Calculated properties

- Ti2ZrAl5 (I4/mmm): EAM (force field) elastic stiffness c44 15.19 GPa, Poisson's ratio (Hill) 0.419, speed of sound (longitudinal, polycrystalline) 4.960 km s⁻¹, polycrystalline shear wave velocity 1.851 km s⁻¹, Debye temperature from elastic constants 239.2 K
- HgMgO2 (#166): HSE frequency of the lowest Γ-point optical mode (negative values denote imaginary frequencies) 137.3 cm^-1
- CuPtSb (#216): GGA-PBEsol frequency of the lowest Γ-point optical mode (negative values denote imaginary frequencies) 137.7 cm^-1
- Al3InN4 (#38), -1.6% [100] uniaxial strain: PET-OMat-S (machine-learned potential) atomic volume 11.8 Å³/atom
- FeNi5 (#123): HSEsol magnetic moment per atom 1.17 Bohr magnetons per atom
- BaGeIr (#129), biaxially strained by +3% in the (001) plane: DFT-LDA theoretical band-gap energy 0.00 eV
- cubic Ca2Sn (#225), -2% [001] uniaxial strain: PET-OMat-S+D3(BJ) (machine-learned potential) atomic volume 34.2 Å³/atom
- CuGaSe2 (#115): r²SCAN frequency of the lowest Γ-point optical mode (negative values denote imaginary frequencies) 65.28 cm^-1
- PdRh2Zn3 (#123), at a pressure of 8 GPa: r²SCAN relative volume variation -3.902 %
- F6RhTl (#148): HSE atomic volume 14.2 Å³/atom
- MgSe2Zn (#160): GGA-PBEsol static dielectric constant 8.8
- SiO2 (C2), +1.5% uniaxial strain along [100]: r²SCAN frequency of the lowest Γ-point optical mode (negative values denote imaginary frequencies) 53.84 cm^-1, ⟨ε_∞⟩ 1.974, zero-frequency electronic refractive index (directional average) 1.405; vs experiment: unstrained SiO2 (amorphous): electronic permittivity = 2.25; unstrained SiO2 (cristobalite): refractive index = 1.487 (at 589 nm)
- LaIrH6 (R-3m): LDA+SOC theoretical band-gap energy 2.13 eV
- Cu2Ta (#139): vdW-DF-C09 E_form 0.10 eV atom⁻¹
- Ag3C6CsK2 (#12): GGA-PBEsol (remark: doubtful: it relaxed to a cell whose proportions differ from the given one's by over 8%) bulk modulus B_0 29 GPa
- GdIrSi3 (#107): r²SCAN average DOS within approximately ±0.2 eV of the Fermi level 0.271 states/eV per atom, electron spin polarization in an energy window around E_F -1.67 %, largest local spin magnetic moment μ_spin 6.776 Bohr magnetons